r²SCAN molecular dynamics predicts that one impact of a neutral 8 eV He atom on adsorbate-free W(100) (normal incidence, impact line 1.87 Å from a top W atom and 0.60 Å from another W atom 1.5 Å below the top, slab at 0 K) (remark: one trajectory, not a mean) has a maximum depth d_max of He below the topmost host atom (negative above it) of 0.41 Å, a closest-approach distance r_min of the projectile to any tungsten atom of 1.41 Å and a max. recoil energy (target W atoms) of 0.33 eV.
DFT-r2SCAN predicts that diffusion of S-site N via S vacancies in zinc blende ZnS (space group F4̄3m, No. 216) (path: the lowest for long-range travel, charge +1) (remark: not checked against measurements) has a lowest principal component of the activation elastic dipole tensor, transition state minus the orientation average of the ground state (positive if the crystal expands) of -6.0 eV, a ΔP_2 (ΔP_1 ≤ ΔP_2 ≤ ΔP_3), principal values of the saddle-point elastic dipole minus the orientation-averaged ground-state dipole, positive = expansive of 3.8 eV and a highest principal value of the activation elastic dipole tensor (saddle point minus orientation-averaged ground state, positive for expansion) of 8.5 eV.
PBEsol on HSE06 geometries predicts that Ge on Al's site next to Zr on Al's site in wurtzite AlN (space group P63mc) (charge +1, spin 1/2, about Cs symmetry, nucleus: Zr with 5 N at 2.04 to 2.71 Å, part of the defect and with the most spin) (remark: hardly checked against measurements for such a metal; this charge is never the stable one; much of the isotropic part may be the PAW potential's error; the isotropic part is numerically unsure by about 3 MHz; the orbital term is left out, and may be large; the isotropic part lacks core polarization) has an isotropic hyperfine parameter a for zirconium-91 of 44.5 MHz.
r²SCAN+rVV10//rev-vdW-DF2 gives Ir(C2H4)2Cp adsorbed on Si-terminated IrSi(011) (axes b < a < c) (remark: the same calculation in rev-vdW-DF2 missed its lab check on binding energies) a harmonic free energy of adsorption at 10 Pa and 200 °C of -0.66 eV, a harmonic free energy of adsorption at 10 Pa and 300 °C of -0.34 eV and a harmonic free energy of adsorption at 10 Pa and 400 °C of -0.02 eV.
G0W0@ωB97X-D3(BJ)//ωB97X-D3(BJ) predicts that gaseous TiCl3(Me-amd) (name: trichloro(N,N'-dimethylacetamidinato)titanium) (remark: not checked against measurements) has a vertical ionization energy from occupied level 1 (counted from the HOMO, degenerate levels as one) of 9.1 eV, a vertical ionization energy from occupied level 2 (counted from the HOMO, degenerate levels as one) of 10.6 eV, a vertical ionization energy from occupied level 3 (counted from the HOMO, degenerate levels as one) of 10.9 eV, a vertical ionization energy from occupied level 4 (counted from the HOMO, degenerate levels as one) of 11.2 eV, a vertical ionization energy from occupied level 5 (counted from the HOMO, degenerate levels as one) of 11.9 eV and a vertical ionization energy from occupied level 6 (counted from the HOMO, degenerate levels as one) of 12.1 eV.
PBEsol on HSE06 geometries gives Cd on Ga's site next to Mn on Ga's site in wurtzite GaN (space group P63mc) (charge -1, spin 2, about Cs symmetry, nucleus: Ga with 4 N at 1.94 to 1.95 Å, 3.2 Å from the atom with the most spin, mean of 2 alike) a ⁶⁹Ga quadrupole coupling constant of -3.89 MHz and a Voronoi atomic spin population ρ of 0.012 electrons.
binary-encounter-Bethe (BEB) theory on G0W0 levels//ωB97X-D3(BJ) gives gaseous ScCl2(SMe) (name: dichloro(methanethiolato)scandium) (remark: not checked against measurements) a maximum total ionisation cross section by electron impact of 17.6 Å² and an electron energy at which the ionization cross section peaks of 67 eV.
DFT-r2SCAN gives an In dangling bond (backed by two As and two O) near the interface of Al2O3 on In-terminated InAs(001) (1.0 Å into the InAs from interface 1, the upper cation-terminated (001) face of InAs against Al2O3, total charge 0, reaction: In-H → bare In + H in a nearby bond) (remark: one path at one site in one model; the bonds that change differ from those named; HSE06 and r2SCAN have different tops; a lower spin state wasn't relaxed; only H's modes are counted; not checked against measurements) a ZPE correction to the forward barrier (H) of -0.098 eV, a zero-point energy contribution to the forward reaction barrier for deuterium of -0.069 eV, a change in reverse barrier height due to zero-point energy, H case of -0.090 eV, a zero-point energy correction to the reverse barrier for deuterium of -0.064 eV, a change in reaction energy due to zero-point energy, for hydrogen of -0.008 eV and a zero-point vibrational energy (ZPVE) correction to the energy of reaction, deuterium case of -0.005 eV.
HSE06 on r²SCAN geometries gives the recoil ejection of Si from the surface of β-Si₃N₄(101̄0) (bare, then 2 N exchanged for 3 O, 6.0/nm²) (outward normal impulse on the silicon atom, bound to the surface via 4 oxygen neighbors and recessed 2.42 Å from the highest atom, 1.32 nm² simulation cell at 0 K) (remark: not checked against measurements) an energy required to fully detach neutral Si without re-optimisation of any atomic positions of 20.72 eV.
DD-r²SCAN gives a Sc(La) center in hexagonal La₂O₃ (net spin moment: 1 μB for charge +1, 0 μB for charge 0) (remark: the host itself traps this carrier about as well) a charge-state transition level (+/0) referenced to the VBM of 1.10 eV and a donor ionization energy (+/0) of 4.93 eV.
r²SCAN+rVV10 gives zinc blende Al₀.₇₅Sc₀.₂₅N co-doped with 2.08% Mg and 2.08% Hf on the cation sites (fully relaxed, single Al₃₄Sc₁₂HfMgN₄₈ SQS) a crystal volume per cation-sublattice site of 22.91 Å^3.
r²SCAN+rVV10 predicts that a polar o-phase (Pca21) Hf₀.₅Zr₀.₅O₂ (011) film with 8 layers of metal ions and vacuum on both sides (polar c axis, alternating Hf and Zr planes, under -1.5% biaxial strain, clean surfaces) (remark: this method missed its lab check; it may have no barrier to the lower form; only metastable) has a (d_7,8 − d_bulk)/d_bulk for cation planes numbered from the +P face of -16.5 %.
DD-PBE0 on HSE06 geometries gives the (Nb(Hf) + Y(Hf)) complex in monoclinic HfO₂ (space group P2₁/c, No. 14) (charge +1, spin 1/2, about C1 symmetry, nucleus: Y with 7 O at 2.16 to 2.37 Å, part of the defect, 2.37 Å from the atom with the most spin) (remark: the isotropic part lacks core polarization) an isotropic part of the ⁸⁹Y hyperfine tensor of 2.77 MHz and an axial component b of the ⁸⁹Y hyperfine tensor (where A∥ = a + 2b) of -0.16 MHz.
r²SCAN+rVV10//rev-vdW-DF2 predicts that CH₃OH* dissociating to CH₃O* + H* on Al/Cu-terminated η2-CuAl(001) (b < c < a) (remark: not checked against measurements) has a ΔE_r (each adsorbed species calculated separately) of -0.65 eV.
rev-vdW-DF2 gives ZrSe₂ under SnSSe (Se-Sn-S from the bottom), AbC AcB-stacked bilayer (stacking order: bottom → top, anions: uppercase, in-plane lattices: strained to match) (remark: not checked against measurements) a valence band maximum with respect to the top-surface vacuum level of -6.006 eV and a CB edge position vs. top vacuum level of -5.661 eV.
a mean-field microkinetic model on rev-vdW-DF2 (worse than guessing on published processes) predicts that Ru(hfac)2(CO)₂/Al(CH₃)₃ thermal ALD of Ru on Ru(0001) (doses: 10 Pa for 2 s then 100 Pa for 10 s, with 5 s purges, hfac: hexafluoroacetylacetonate) (remark: this model missed its lab check; the model has no sink for the precursor's carbon, so any that stays limits growth; no growth of Ru, with solid AlF3 favoured; that may be false, as this functional puts deposition too far uphill) has a net growth per cycle (GPC) of Ru at 200 °C of 0.00 atoms/nm².
r²SCAN+rVV10 gives a supported Sb_2 cluster on bare TiC(100) (most stable isomer lying flat on the surface) a closest Sb···Sb contact within the cluster of 2.87 Å, a distance to the nearest surface C atom of 2.14 Å, a cluster net charge from Bader analysis of 0.30 e, a sum of the Hirshfeld spin moments of the cluster atoms of 0.0 μ_B and an adhesion energy relative to the free cluster frozen in its supported geometry (positive = bound) of 4.32 eV.
harmonic transition-state theory on RPBE//rev-vdW-DF2 predicts that Hf(NH₂)Br₃* dissociation to Hf(NH)Br₃* + H* on the HfN(100) surface exposing both Hf and N has a log10 of the forward rate constant in s⁻¹ at 200 °C of -0.5, a log10 of the forward rate constant in s⁻¹ at 300 °C of 1.9, a log10 of the forward rate constant in s⁻¹ at 400 °C of 3.6 and a log10(k_rev/s⁻¹) at 300 °C, per site at unit coverages of -3.3.
DFT-r2SCAN gives Ca on Ga's site next to a vacancy of O in beta-Ga2O3 (space group C2/m) (on the Ga site with 4 O neighbours at a mean 1.84 Å and the O site with 3 Ga neighbours at a mean 1.91 Å, net spin 1 μB at charge +2 and 0 μB at charge +1, in a metastable form at charge +1) (remark: one charge would lose its carrier to a band; such values missed their lab check) an effective mode energy in charge state +2, one-dimensional +2/+1 configuration coordinate of 28 meV, an E_rel (q = +1, from the q = +2 geometry) of 1.11 eV, a Huang-Rhys parameter for charge state +1, from the relaxed geometry of charge state +2 of 26, an effective mode energy in charge state +1, one-dimensional +2/+1 configuration coordinate of 37 meV and a FWHM at 0 K of the luminescence from electron capture by a centre of charge +2 of 0.58 eV.
harmonic transition-state theory on rev-vdW-DF2 gives the reaction SiH2I2* → SiH2I* + I* on Si-terminated Mo3Si(110) precovered with 7.4 Br per nm² (1.35 nm² cell) (remark: this method missed its lab check on clean surfaces' barriers; the layer rearranges into a higher form than its reference, and a lower one may exist) a log10 of the forward rate constant in s⁻¹ at 200 °C of -4.7, a log10 of the forward rate constant in s⁻¹ at 300 °C of -1.7, a log10 of the forward rate constant in s⁻¹ at 400 °C of 0.4 and a log10(k_rev/s⁻¹) at 300 °C, per site at unit coverages of 7.6.
ωB97M-V/SMD//B3LYP-D4 predicts that the aqueous oxidation of the Si-Si bond of SiF-Si at a corner of a ten-atom cage cut from silicon and capped with H, as on a (111) face (a cluster model of silicon) by peracetic acid with HF (3 further explicit waters, etchant at 1 mol/L, its parts already together, multistep oxidation) (remark: this method missed its lab check) has an electronic energy of the reactant complex relative to the isolated reactants of -32.6 kJ/mol, a ΔE_elec of TS1 (Si–O formation, 3 H transfers) vs. separated reactants of 12.0 kJ/mol, an electronic energy of the adduct intermediate relative to the separated reactants of 5.1 kJ/mol, an electronic energy of the second transition state relative to the separated reactants (Si-O forms, Si-Si breaks, O-O breaks and 2 H transfers) of 28.8 kJ/mol and a ΔE_elec of the product complex vs. separated reactants of -540.3 kJ/mol.
PBE0-D3(BJ)//ωB97X-D3(BJ) predicts that the homogeneous gas-phase protolytic reaction between Al(CH₃)₃ and CH₃SH producing Al(CH₃S)(CH₃)₂ and CH₄ (remark: the same calculation in ωB97M-V missed its lab check on activation energies) has a 298 K activation enthalpy for the singlet channel measured from the separated-reactant asymptote of -5.2 kJ/mol.
HISS predicts that a Ge dangling bond (backed by two Ge and one O) near the interface of Al2O3 on Ge(001) (0.9 Å into the Ge from interface 1, the upper (001) face of Ge against Al2O3, total charge -1, reaction: Ge-H + H in a bond of the channel → bare Ge + H2) (remark: one path at one site in one model; not checked against measurements) has a backward barrier of 1.67 eV.
HSE06-D3//r²SCAN+rVV10 gives AsH₃ adsorbed at the a-Al₂O₃ surface with an F density of 7.2 per nm² (0.90 intact molecules per nm²) (remark: not checked against measurements; one small patch, and a learned potential made the glass; the surface is metastable, as it has a lower form) an adsorption energy (negative if bound) of -0.82 eV.